Computed values

At the harmonic transition-state theory on r2SCAN+rVV10//rev-vdW-DF2 level, the reaction HN(CH3)2* → N(CH3)2* + H* on Al-terminated γ-TiAl(110) precovered with 8.8 C per nm² (1.37 nm² of surface per periodic cell) (remark: the same calculation in rev-vdW-DF2 missed its lab check on clean surfaces' barriers; the surface itself rearranges; the layer rearranges into a lower form than its reference; the layer has a lower arrangement that the search missed; counts from the reactant's rearranged layer; may include a further rebuilding of the surface; the layer is metastable; the slab's lower magnetic state isn't used) shows a log10 of the rate constant of the forward reaction in s⁻¹ at 200 °C of 10.1, a log10 of the rate constant of the forward reaction in s⁻¹ at 300 °C of 10.6 and a log10 of the rate constant of the forward reaction in s⁻¹ at 400 °C of 11.0.
At the r2SCAN on r2SCAN+rVV10 geometries level, a Nb atom (in Cl4Nb; bonded to 4 Cl, and to 2 O of the surface) of reacted NbCl5 (split into Cl4Nb (on Hf and O) and Cl (on Hf)) on clean m-HfO2(-111) (surface coverage 0.76 nm⁻²) (remark: other products may be lower; less sure, as electrons probably drifted into a level that the hole pulls down) shows a Bader atomic charge q(Nb) in the core-hole final state, hole charge counted of 2.28 e and a number of electrons gained by the adsorbate on core-hole formation from Bader analysis, which overestimates the charge transfer of 0.55.
According to LAK on r2SCAN geometries, a Ga atom (bonded to 4 O; 3.65 Å from the defect) at an O vacancy holding one H (charge -1; as H on metal; the missing O was bonded to 1 In, 1 Ga and 2 Zn; nearest metals In at 1.6 Å, Ga at 1.6 Å, Zn at 2.5 Å, Ga at 2.9 Å and Zn at 2.9 Å) in amorphous 1:1:2 indium-gallium-zinc oxide (remark: such values missed their lab check; a learned potential made the glass; metals trap two of the electrons, and in HSE06 such forms are almost never as stable as charge +1) has a ⁷¹Ga quadrupolar coupling constant C_Q of -16.1 MHz.
According to r2SCAN on HSE06 geometries, Ca on Al's site next to Mg on Al's site in wurtzite AlN [P63mc] (charge -1, spin 1/2, about Cs symmetry, nucleus: Al with 4 N at 1.88 to 1.90 Å, 3.22 Å from the atom with the most spin) (remark: the isotropic part lacks core polarization) has an isotropic ²⁷Al HFCC of 1.12 MHz and an axial part b of the aluminum-27 hyperfine interaction (A∥ = A_iso + 2b) of 0.67 MHz.
At the r²SCAN level, an O atom (bonded to 2 Ga and 1 Zn; to 3 Ga and 1 Zn without the defect; 2.84 Å from the defect) at an O vacancy (charge +2; the missing O was bonded to 2 Ga and 1 Zn; nearest metals Zn at 2.1 Å, Ga at 2.1 Å, Ga at 2.5 Å, Ga at 3.1 Å and Ga at 3.7 Å) in Ga-Zn-O in the amorphous phase (Ga:Zn at. ratio 1:1) (remark: such values missed their lab check; a learned potential made the glass; includes a lasting rearrangement of the glass) shows a ¹⁷O NMR quadrupolar coupling parameter C_Q of -4.09 MHz and a quadrupolar asymmetry parameter η_Q of 0.80.
At the PBE0-D3(BJ)//ωB97X-D3(BJ) level, the gas-phase dissociative ionization e⁻ + AsMe2(tBu) → AsMe2 + tBu⁺ + 2 e⁻ (remark: not checked against measurements) shows a thermochemical reaction threshold ΔE(0 K) of 9.04 eV.
According to HSE06, Ta on Zr's site next to a vacancy of O in monoclinic ZrO2 [P21/c] (charge 0, spin 1/2, on the O site with 4 Zr at a mean 2.21 Å, about C1 symmetry, nucleus: O with 3 Zr at 2.16 to 2.27 Å and 1 Ta at 2.22 Å, 2.22 Å from the atom with the most spin) has an isotropic ¹⁷O hyperfine constant A_iso of 0.80 MHz, an A_dip(¹⁷O) (A∥ = A_iso + 2A_dip) of -2.83 MHz, a ¹⁷O NQCC of -1.48 MHz, an electric field gradient asymmetry parameter of 0.31, a local spin population from Voronoi analysis of 0.038 electrons and a p-orbital spin population in the atom's PAW sphere of 0.004 electrons.
According to HSE06 on r2SCAN geometries, c-SrTiO3:Zr (Pm-3m) with Zr_Ti on 12.5% of Ti sites, 2.1×10²¹ cm⁻³ (regularly spaced neutral dopants, constrained to the pristine r2SCAN cell, no SO coupling) (remark: not checked against measurements) has a calculated band gap E_g of the undoped host of 3.307 eV.
According to r²SCAN, an O atom (bonded to 1 Ga and 2 Zn; 3.15 Å from the defect) at an O vacancy (charge +2; the missing O was bonded to 1 Ga and 2 Zn; nearest metals Zn at 2.4 Å, Ga at 2.4 Å, Zn at 3.0 Å, Zn at 3.2 Å and Zn at 3.5 Å) in amorphous Ga-Zn oxide (Ga:Zn = 1:2) (remark: not checked against measurements; a learned potential made the glass; without the cell's charged background, about 0.2 eV higher per unit of positive charge; with the core hole its sign may differ) has an O 1s binding energy shift in the initial-state approximation, relative to the O mean in the pristine film of 0.35 eV and an initial-state O 1s core-level binding energy shift relative to the same atom in the defect-free structure of 0.26 eV.
According to PBEsol on r2SCAN geometries, an extra Pt atom in hydrogenated amorphous silicon nitride (SiN:H) with 20% H (charge 0, mean over cells' lowest sites) (remark: not checked against measurements; the glass is a bond-switching model; the glass settled further in some cells) has a solution energy relative to bulk Pt of 0.35 eV and an E_sol vs. isolated Pt atom of -6.07 eV.
At the rev-vdW-DF2 level, an ordered monolayer of the amine C18H39N (R-NH2 → RNH2*, R = octadecyl) on Pt(111) (clean surface) (packing density 5 molecules/nm², 1 per supercell) (remark: this kind of calculation missed its lab check; such tilts were far too large) shows a tail-group tilt (from surface normal) of 33 °.
At the harmonic transition-state theory on RPBE//rev-vdW-DF2 level, Al(CH3CH(CH2)CH3)2* + RuF5* → Al(CH3CH(CH2)CH3)2F* + RuF4* on the Al/Ru-terminated RuAl(110) surface shows a lg(k_rev/s⁻¹) at 300 °C, site-normalised, unit coverages of -1.5.
At the HSE06 ΔSCF on r2SCAN+rVV10 geometries level, a C atom (in C5H7O2; bonded to O and 2 C; one of 2 alike) of reacted acetylacetone (enol) (split into C5H7O2 (on Si) and H (on Si)) on bare Si(111), with adatoms and rest atoms (2×2) (coverage 0.65 per nm²) (remark: the real surface's full reconstruction is left out; other products may be lower; less sure, as electrons probably drifted into a level that the hole pulls down) shows a C 1s BE (vs. E_vac of the adsorbate-free surface, one-point calibration to experiment) of 291.35 eV.
According to HSE06, Pt on Ga's site in wurtzite GaN [P63mc] (charge +1, spin 1, about Cs symmetry, nucleus: Ga with 4 N at 1.93 to 1.99 Å, 3.24 Å from the atom with the most spin, mean of 2 alike) (remark: the ground state is unsure; the isotropic part lacks core polarization) has a gallium-69 hyperfine parameter along the principal axis of weakest coupling of 9.51 MHz, a ⁶⁹Ga principal hyperfine coupling constant (second largest in magnitude) of 10.1 MHz and a ⁶⁹Ga A-tensor eigenvalue of largest magnitude of 15.7 MHz.
According to r²SCAN, a Ga atom (bonded to 6 O; to 5 O without the defect; 2.46 Å from the defect) at interstitial H (charge -1; as a hydroxyl; nearest metals Zn at 2.4 Å, Ga at 2.4 Å, Ga at 2.5 Å, Ga at 2.7 Å and In at 2.9 Å) in amorphous 3:2:1 indium-gallium-zinc oxide (remark: not checked against measurements; a learned potential made the glass; metals trap two of the electrons, and in HSE06 such forms are almost never as stable as charge +1; includes a lasting rearrangement of the glass; without the cell's charged background, about 0.2 eV higher per unit of positive charge; with the core hole its sign may differ) has a Ga 1s binding energy shift in the initial-state approximation, relative to the Ga mean in the pristine film of -0.27 eV and an initial-state Ga 1s core-level binding energy shift relative to the same atom in the defect-free structure of -0.31 eV.
According to LAK on r2SCAN geometries, a Zn atom (bonded to 4 O; 3.34 Å from the defect) at an O vacancy (charge +2; the missing O was bonded to 1 In, 1 Ga and 1 Zn; nearest metals Ga at 2.4 Å, In at 2.5 Å, Zn at 2.6 Å, Ga at 2.8 Å and Zn at 3.3 Å) in amorphous InGaZnO4 of low density (5.24 g/cm³) (remark: such values missed their lab check; a learned potential made the glass) has a ⁶⁷Zn quadrupole coupling constant (C_Q) of -7.4 MHz.